Ba7In3O2 (#65) by DFT-PBEsol → Debye characteristic temperature from elastic data 190.1 K
Hf3Ga3Al2 (#47) by DFT-PBEsol → Debye characteristic temperature from elastic data 345.3 K